Q: What does r2SCAN give for an isolated sheet of GaS?
A: The electron affinity is 3.7 eV.

Q: What does HSE06@PBE give for an isolated sheet of InSbSeTe$_2$ (remark: doubtful)?
A: The electron affinity is 4.8 eV.

Task: estimate the PBE result for an isolated sheet of SnSSe (remark: doubtful).
Answer: electron affinity 5.3 eV

Task: estimate the PBE result for an isolated sheet of MoWS$_4$.
Answer: electron affinity 4.1 eV

Task: estimate the rev-vdW-DF2 result for an isolated sheet of BO$_2$N (+1% uniaxial strain in its plane, at right angles to a shortest lattice vector) (remark: doubtful).
Answer: electron affinity 7.4 eV

Q: What does PBE0@PBE give for an isolated sheet of InS?
A: The electron affinity is 3.1 eV.

Task: estimate the PBE result for an isolated sheet of GaTe (-1.2% biaxial strain in its plane).
Answer: electron affinity 3.8 eV

Q: What does HSE06@PBE give for a sheet of LaTe2I2?
A: The electron affinity is 4.3 eV.

Task: estimate the LDA result for an isolated sheet of MgO.
Answer: electron affinity 1.9 eV

Q: What does PBEsol give for an isolated sheet of BiSbTe$_3$?
A: The electron affinity is 4.4 eV.

Q: What does HSE06@PBE give for an isolated sheet of In$_2$Ga$_2$Se$_3$Te (+0.75% biaxial strain in its plane) (remark: doubtful)?
A: The electron affinity is 3.9 eV.

Task: estimate the PBEsol result for an isolated sheet of Mo$_2$S$_3$Se (+1% biaxial strain in its plane) (remark: doubtful).
Answer: electron affinity 4.0 eV

Task: estimate the LDA result for a sheet of PtSSe (on the lattice of SnSSe) (remark: doubtful).
Answer: electron affinity 5.1 eV

Task: estimate the PBE result for a sheet of Ge3SSe5 (on the lattice of Pt3SSe5) (remark: doubtful).
Answer: electron affinity 5.8 eV

Task: estimate the PBE result for a sheet of WMoTe4.
Answer: electron affinity 3.6 eV

Q: What does HSE06@PBE give for a sheet of HfZrSe4 (+0.8% biaxial strain in its plane)?
A: The electron affinity is 4.6 eV.

Task: estimate the LDA result for an isolated sheet of BiSb$_3$Te$_6$ (+3% biaxial strain in its plane).
Answer: electron affinity 5.1 eV

Task: estimate the PBE result for an isolated sheet of ZnCl$_2$ (on the lattice of NiCl2).
Answer: electron affinity 3.1 eV

Task: estimate the LDA result for a sheet of W2MoSe6 (on the lattice of W2MoS6).
Answer: electron affinity 3.9 eV

Task: estimate the PBEsol result for an isolated sheet of In$_2$SeS.
Answer: electron affinity 4.4 eV

Task: estimate the r2SCAN result for a sheet of CuCl2 (+1.5% uniaxial strain in its plane, at right angles to a shortest lattice vector) (remark: doubtful).
Answer: electron affinity 6.3 eV

Task: estimate the TPSS result for an isolated sheet of In$_3$GaTe$_4$ (+4.5% biaxial strain in its plane).
Answer: electron affinity 4.6 eV

Task: estimate the vdW-DF-cx result for an isolated sheet of Bi$_2$Ga$_2$As$_3$Br$_3$ (remark: doubtful).
Answer: electron affinity 5.0 eV

Task: estimate the PBE result for an isolated sheet of CdSn$_5$O$_6$ (remark: doubtful).
Answer: electron affinity 3.6 eV